Computed values

1. α-cristobalite SiO2(101) with 4.9 single silanols per nm², C atom (in C6H15HfN2; bonded to 3 H and N; one of 2 alike) of the adsorbed product of the step O-Hf(NEtMe)3* → O-Hf(NEtMe)(NMeCHMe)* + HNEtMe (earlier: Hf(NEtMe)4 binds at O-H and loses NEtMe as HNEtMe), coverage 0.61 per nm²: HSE06 ΔSCF on r2SCAN+rVV10 geometries (remark: its lab check passed, but had no case like this; the product may have lower forms) binding energy E_b of the carbon 1s level with respect to the vacuum level of the surface without adsorbates (calibrated to one measured line) 290.52 eV
2. bare W(110), C atom (in C8H10O2Ru; bonded to 3 C and Ru; one of 2 alike) of the adsorbed product of the step Ru(dmbd)(CO)3 → Ru(dmbd)(CO)2* + CO* (dmbd = 2,3-dimethylbutadiene), coverage 0.88 per nm²: RPBE ΔSCF on r2SCAN+rVV10 geometries (remark: its lab check passed, but had no case like this; the product may have lower forms; a charge-transfer final state, so the main line may lie higher) E_B(C 1s) (E_F = 0, calibrated to one experimental line) 284.37 eV
3. pristine ruthenium (0001) substrate, C atom (bonded to H, 2 C and Mg; one of 2 alike) of intact adsorbed MgCp2, adsorbed at a surface density of 0.99 × 10¹⁴ per cm²: PBEsol ΔSCF on r2SCAN+rVV10 geometries (remark: its lab check passed, but had no case like this; partly dissociated, with a bond stretched by over 18%) E_B(C 1s) (E_F = 0, calibrated to one experimental line) 284.47 eV
4. amorphous HfO2 with 6.7 OH groups/nm², C atom (in C11H24HfN3; bonded to 3 H and N; one of 6 alike) of reacted HfCp(NMe2)3 (split into C9H17HfN2 (on O) and C2H7N (with H from the slab, with no bond to the surface)), adsorbed at a surface density of 0.84 × 10¹⁴ per cm²: HSE06 ΔSCF on r2SCAN+rVV10 geometries (remark: its lab check passed, but had no case like this; one small patch, and a learned potential made the glass; other products may be lower) binding energy E_b of the carbon 1s level with respect to the vacuum level of the surface without adsorbates (calibrated to one measured line) 289.38 eV
5. clean α-Al2O3(0001), C atom (bonded to 3 H and N; one of 3 alike) of intact adsorbed NMe3, adsorbed at a surface density of 0.73 × 10¹⁴ per cm²: HSE06 ΔSCF on r2SCAN+rVV10 geometries binding energy E_b of the carbon 1s level with respect to the vacuum level of the surface without adsorbates (calibrated to one measured line) 291.45 eV
6. Mo(110) surface with a 1/2 ML (2×1) oxygen overlayer in threefold sites, C atom (in C6H6, which has no bond to the surface; bonded to H and 2 C; one of 6 alike) of reacted Mo(C6H6)2 (split into C6H6Mo (on Mo and O) and C6H6 (with no bond to the surface)), adsorbed at a surface density of 0.89 × 10¹⁴ per cm²: RPBE ΔSCF on r2SCAN+rVV10 geometries (remark: its lab check passed, but had no case like this; other products may be lower; a charge-transfer final state, so the main line may lie higher) E_B(C 1s) (E_F = 0, calibrated to one experimental line) 284.40 eV
7. Ir(111), with a quarter layer of O in fcc hollows (2×2), C atom (in C9H15Pt; bonded to 3 H and Pt; 4.0 Å above the adsorbate-free surface's top heavy atom; one of 2 alike) of the adsorbed product of the step Pt(MeCp)Me3 → C9H15Pt* + H* (Pt(MeCp)Me3 dissociates at a C-H bond of the ring's methyl), coverage 0.98 per nm²: r2SCAN ΔSCF on r2SCAN+rVV10 geometries (remark: its lab check passed, but had no case like this; the product may have lower forms; a charge-transfer final state, so the main line may lie higher) E_B(C 1s) (E_F = 0, calibrated to one experimental line) 283.91 eV